La4 Ni3 O10 (I4/mmm, tetragonal) was studied in HSE06, where its largest sphere-integrated Ni moment magnitude equals 1.42 Bohr magnetons.
Within HSE06, Ag1 Ge2 S14 Y6 (P1, triclinic) is found to have a largest sphere-integrated Ag moment magnitude of 0.23 Bohr magnetons and a largest sphere-integrated S moment magnitude of 0.14 Bohr magnetons.
C30H28Cu2N6O12 (P-1) was studied in HSE06, where its largest sphere-integrated Cu moment magnitude equals 0.72 Bohr magnetons.
Within HSE06, Cl6 Cs1 Ni1 Sb1 (P312, trigonal) is found to have a largest sphere-integrated Ni moment magnitude of 1.70 Bohr magnetons.
Within HSE06, ZnCoCm2O6 (R-3, rhombohedral) is found to have a maximum magnitude of the sphere-integrated Cm moment of 6.42 Bohr magnetons and a largest sphere-integrated Co moment magnitude of 1.07 Bohr magnetons.
Ag2 Cr1 Fe1 O4 (P-3m1, trigonal) was studied in HSE06, where its largest sphere-integrated Fe moment magnitude equals 4.04 Bohr magnetons and its largest sphere-integrated Cr moment magnitude equals 2.50 Bohr magnetons.
F12 K2 Ni1 Rh3 (R-3m, rhombohedral) was studied in HSE06, where its largest sphere-integrated Ni moment magnitude equals 1.75 Bohr magnetons and its largest sphere-integrated Rh moment magnitude equals 0.25 Bohr magnetons.
Within HSE06, At1 In1 Ni1 O6 (P42nm, tetragonal) is found to have a largest sphere-integrated Ni moment magnitude of 1.70 Bohr magnetons.